Calculations on the reaction NH3* → NH2* + H* on Ru(10-15) precovered with 1.8 (EtCp) per nm² (1.69 nm² cell) with harmonic transition-state theory on RPBE//rev-vdW-DF2 (remark: any barrier to entering the layer is left out) yield a log10 of the reactive sticking probability at 300 °C, assuming no blocking by the layer of -7.9.
With r²SCAN, we obtain for the V_Si–F complex in tetragonal molybdenum disilicide (MoSi2) (I4/mmm, #139) (F next to 1 Mo and 4 Si, including the vacancy's formation, F taken from HF with release of H2, removed Si referred to the pure element) (remark: not checked against measurements; vacancy energies converge slowly with the cell's size in this crystal) an energy of solution ΔE_sol (ZPE not included) of 3.36 eV and a ZPE-corrected solution energy of 3.29 eV.
With r²SCAN ΔSCF on r²SCAN+rVV10 geometries, we obtain for a Hf atom (in C6H16HfN2; bonded to 2 N, and to 4 O of the surface) of the adsorbed product of the step O-H* + O-Hf(NEtMe)3* → (O)2Hf(NEtMe)2* + HNEtMe (earlier: Hf(NEtMe)4 binds at O-H and loses NEtMe as HNEtMe) on hydroxylated monoclinic ZrO2(-111) surface (4.5 bridging OH/nm²) (coverage 0.75 per nm²) (remark: not checked against measurements; the product may have lower forms; less sure for a transition metal in a compound) a hafnium 4f7/2 photoemission binding-energy shift ΔE_b, referenced to Hf bound to 4 N in tetrakis(ethylmethylamino)hafnium gas of -0.21 eV, an initial-state effect on the Hf 4f7/2 BE shift, referenced to Hf with 4 N neighbours in gas-phase tetrakis(ethylmethylamido)hafnium of 0.62 eV and a final-state relaxation contribution to the Hf 4f7/2 XPS shift relative to Hf bonded to 4 N in the gas-phase Hf(NEtMe)4 molecule of -0.83 eV.
With HSE06, we obtain for H_i defect in amorphous In-Sn-Zn oxide, cation ratio In:Sn:Zn = 1:1:1 (mean over 3 sites with 1 In + 2 Zn around the hydroxyl's O, Fermi level at the conduction band minimum, against ½H2) (remark: a learned potential made the glass; not checked against measurements) a defect formation energy, q = +1 of -1.07 eV.
Calculations on an ordered monolayer of the carboxylic acid C7H6O2 (R-COOH → RCOO* + ½ H2, R = phenyl) on bare Ti(0001) (4.49 molecules per nm², 2 per cell) with BEEF-vdW on rev-vdW-DF2 geometries (remark: not checked against measurements; r2SCAN+rVV10's magnetism here may be an artefact; a carboxylate has bent over, and binds through its carbon too; without spin, though the layer may be magnetic) yield a grafting energy per molecule from the vapour onto the ungrafted surface (favourable when negative) of -4.54 eV.
With r²SCAN+rVV10, we obtain for the reaction O-SiHMe2* + NH3 → O-SiMe2(NH2)* + H2 (co-reactant's ligand exchange; following O-H* + SiH2Me2 → O-SiHMe2* + H2; the grafted Si is bonded to one O of the surface) on OH-terminated α-cristobalite SiO2(101) with 4.9 OH nm⁻² as single silanols (1.63 nm² cell) (remark: charges from the smooth valence density) a Bader charge Q_B (reacting O, TS) of -1.48 e, a Bader charge Q_B (reacting Si, TS) of 2.92 e and a Bader charge Q_B (reacting N, TS) of -1.53 e.
With r²SCAN, we obtain for a Zn atom (bonded to 4 O and 1 H; to 4 O without the defect; 1.79 Å from the defect) at interstitial H (charge -1; as H on metal; nearest metals Zn at 1.6 Å, Zn at 1.8 Å, Ga at 2.8 Å, Zn at 2.9 Å and Zn at 2.9 Å) in amorphous Ga-Zn oxide (Ga:Zn = 1:1) (remark: such values missed their lab check; a learned potential made the glass; usually not the lowest form at this charge) a zinc-67 quadrupolar coupling C_Q of 25.2 MHz and a η_Q of 0.29.
With BEEF-vdW on rev-vdW-DF2 geometries, we obtain for an ordered monolayer of the amine C12H27N (R-NH2 → RNH2*, R = dodecyl) on clean Ir(111) (5.24 molecules per nm², 1 per cell) (remark: this kind of calculation missed its lab check; such changes were mostly too negative) a work function difference (coated minus uncoated) of -3.64 eV.
Calculations on barium substituting for molybdenum (BaMo) in 2H-molybdenum diselenide with G0W0@r²SCAN + r²SCAN+rVV10 relaxation energies (remark: not converged with the cell's size; not checked against measurements) yield an acceptor level (0/-) above E_v of 0.34 eV.
Calculations on the metal atom (of those within 4 Å) whose 1s level changes most at interstitial H (charge +1) in low-density a-InGaZnO4 model with ρ = 5.24 g·cm⁻³ with LAK ΔSCF on r²SCAN geometries (remark: not checked against measurements; a learned potential made the glass; without the cell's charged background, about 0.2 eV higher per unit of positive charge; some sites aren't minima in HSE06; some sites include a lasting rearrangement of the glass) yield a mean shift in Ga 2p core-electron binding energy (ΔCEBE) across 13 sites where the atom is gallium, measured from that element's average in the defect-free film of 0.28 eV, a minimum Ga 2p core-level shift (CLS) across 13 Ga sites, referenced to the mean Ga binding energy in the defect-free film of -0.04 eV and a highest gallium 2p binding-energy shift among the 13 sites occupied by gallium, with that element's mean in the defect-free film taken as zero of 0.67 eV.
With LC-ωPBE-D3(BJ)/SMD//B3LYP-D4, we obtain for H3PO4-promoted Si–N hydrolysis of the silicon nitride model cluster SiF3-NHSi(NH2)3 in water (3 further explicit waters, etchant at 1 mol/L, associative path) (remark: this method missed its lab check) a Gibbs energy ΔG at 25 °C of the third intermediate (an adduct) referenced to infinitely separated reactants of -36.4 kJ mol⁻¹, a fourth transition-state free energy with respect to infinitely separated reactants (silicon–nitrogen bond cleavage, 25 °C) of -28.2 kJ mol⁻¹ and a product-complex free energy at 25 °C, referenced to the free reactants of -63.0 kJ mol⁻¹.
With ωB97M-V/C-PCM//B3LYP-D4, we obtain for F⁻-induced Si–O bond scission in the SiO2 model cluster Si(OH)F2-OSiH3 in water (4 further explicit waters, etchant at 1 mol/L, associative path) (remark: this method missed its lab check) a G_rel of the 4th intermediate (adduct, 25 °C, separated reactants as reference) of 20.4 kJ mol⁻¹, a ΔG(TS5, Si-O breaking) at 25 °C relative to separated reactants of 23.2 kJ mol⁻¹ and a product-complex free energy at 25 °C, referenced to the free reactants of -11.9 kJ mol⁻¹.
With ωB97M-V/SMD//B3LYP-D4 with 12 explicit outer waters and a learned potential's vibrations, we obtain for the aqueous conversion of [NbO(H2PO4)2(OH)(H2O)2] (octahedral, singlet, ligand bound by 2 phosphoryl O, protonated at phosphoryl O ×4) to [NbO(H2PO4)(H3PO4)(OH)2(H2O)] (octahedral, singlet, ligand bound by 2 phosphoryl O, protonated at phosphoryl O ×5) (balanced by liquid water; ligand, in any protonation state: phosphate) (remark: not checked against measurements; unsure by about 10 kJ/mol) a standard Gibbs free energy change at 25 °C of 29.0 kJ mol⁻¹.
With LDA on r²SCAN+rVV10 geometries, we obtain for a wurtzite-phase AlN(0001) layer between two platinum (111) contacts held at the same potential (8 cation planes thick, fcc Pt strained to fit the film, abrupt single-domain model, with 1 N added for each outermost cation at its top interface, polarized toward the top interface) (remark: not checked against measurements; an electrode reconstructed; an electrode reconstructed in the reference capacitor) an n-type Schottky barrier shift at the top interface with respect to the stoichiometric case of -1.05 eV.
With transition-state theory with Eckart tunneling on ωB97M-V//ωB97X-D3(BJ), we obtain for the gas-phase allyl–chloride exchange CpMo(CO)2(allyl) + Al(CH3)2Cl → CpMo(CO)2Cl + Al(CH2CHCH2)(CH3)2 (remark: not checked against measurements; one step's saddle wasn't found in DFT) a log10 P_rxn (per collision, T = 100 °C, high-pressure limit) of -22.6, a log10 P_rxn (per collision, T = 200 °C, high-pressure limit) of -17.6, a log10 P_rxn (per collision, T = 300 °C, high-pressure limit) of -14.8 and a log10 P_rxn (per collision, T = 400 °C, high-pressure limit) of -13.4.
Calculations on an O atom (bonded to 3 In and 1 Ga; 3.61 Å from the defect) at interstitial H (charge +1; as a hydroxyl; nearest metals Ga at 2.4 Å, In at 2.6 Å, Ga at 2.7 Å, Ga at 3.1 Å and Ga at 3.2 Å) in In-Ga-Zn oxide (amorphous, 3:2:1 metal atomic ratio) with LAK on r²SCAN geometries (remark: such values missed their lab check; a learned potential made the glass; includes a lasting rearrangement of the glass) yield a ¹⁷O quadrupole coupling C_Q (eQV_zz/h) of -2.05 MHz.